First-principles data

- Ta$_{2}$Ru$_{5}$SiB$_{2}$ (P4/mbm): Meep, on r2SCAN wire-grid polarizer extinction ratio at 248 nm 35.3 dB, wire grid polarizer transmission (248 nm) 47 %
- Au$_{2}$SnSeS$_{2}$ (Cmc2$_{1}$): HSE06+D3 volume 24.7 Å^3/atom
- Sc$_{3}$GeSe$_{2}$ (Immm): r²SCAN electrical resistivity of a square nanowire 8 nm wide at 300 K (r2SCAN, with any SOC correction) 30.0 uOhm cm, Drude relaxation time at 300 K (r2SCAN, with any spin-orbit correction) 16.0 fs, phonon contribution to the resistivity at 77 K from Ziman's formula with the r2SCAN functional and any spin-orbit coupling (SOC) correction 2.28 uOhm cm, plasma energy ħω_p calculated with r2SCAN, including any SOC shift 3.95 eV, phonon-limited TCR at 300 K (r2SCAN, including any SOC correction) 0.379 % per K, electrical resistivity anisotropy ratio (max/min) 1.22
- SrCu$_{9}$Zn$_{2}$ (I4$_{1}$/amd): GGA-PBEsol volume 13.8 Å^3/atom
- ordered Ga$_{1.5}$Al$_{0.5}$O$_{3}$ (P$\bar{1}$): r2SCAN with independent particles and HSE06's gap, where absorption reaches 1 per μm (remark: by direct transitions alone, 0.10 eV above the indirect gap) optical absorption edge taken at α = 1 μm⁻¹ 4.73 eV
- Li$_{4}$Sc$_{2}$O$_{5}$ (Cmmm): r²SCAN magnetic moment 0.00 μ_B/atom
- Mg$_{3}$Se$_{4}$O$_{10}$Cl$_{2}$ (C2/m): r2SCAN+U bulk elastic modulus 42 GPa
- cadmium sulfate (Cmcm): Boltzmann equation in r2SCAN off-diagonal share of κ$_{lat}$ at 300 K with the r2SCAN meta-GGA 16.67 %, ratio of maximum to minimum directional lattice thermal conductivity at 300 K from the Boltzmann transport equation with the r2SCAN functional 2.07, lowest principal lattice thermal conductivity at 300 K from the phonon Boltzmann equation with r2SCAN force constants 1.32 W/m-K, mean fractional phonon linewidth ⟨Γ/ω⟩ at T = 300 K from r²SCAN 5.5 %, κ$_{l}$,avg (300 K, phonon BTE, r2SCAN) 1.95 W/m-K
- CrVO4-type indium vanadate: HSE a-axis lattice thermal conductivity at 300 K (BTE, HSE06) 14.01 W/m-K, HSE06 phonon thermal conductivity in the b direction at 300 K from Boltzmann transport theory 9.65 W/m-K, c-axis lattice thermal conductivity at 300 K from the Boltzmann transport equation with HSE06 10.35 W/m-K, Λ$_{50}$ at 300 K (phonon BTE, HSE06) 76.4 nm, orientation-averaged phonon thermal conductivity at 300 K excluding phonon-isotope scattering (BTE with the HSE06 hybrid functional) 11.35 W/m-K, HSE06-BTE ratio of four-phonon to total scattering for heat-conducting modes at T = 300 K 5.9 %
- Cu$_{2}$CdSiSe$_{2}$S$_{2}$ (Pmn2$_{1}$): HSE magnetic moment 0.00 μ_B/atom
- Sc3Mg2Zr (P4/mmm): r²SCAN r2SCAN Fermi-surface spread of the superconducting gap Δ$_{k}$, including any spin-orbit correction 191 %, clean-limit London penetration depth (r2SCAN, with any spin-orbit correction) 73 nm, clean-limit coherence length (r2SCAN, with any SOC correction) 780 nm, r2SCAN λ⟨ω²⟩ with spin-orbit correction where applied 133 meV², ω$_{log}$ 15.5 meV
- SrZrTeO$_{6}$ (P312): r²SCAN bulk elastic modulus 95 GPa
- Mg$_{5}$Ru (20$\bar{1}$) surface (C2/m): r²SCAN work function 3.36 eV
- dihafnium silicide (111) surface (I4/mcm): r²SCAN surface energy σ 2.42 J m-2
- Cu$_{2}$MnAl Heusler alloy (Fm$\bar{3}$m): r2SCAN, from the optical spectrum ω$_{p}$,intra 7.26 eV
- NdAgTe2 (P-421m): r2SCANh total (electronic + ionic) dielectric constant 17.8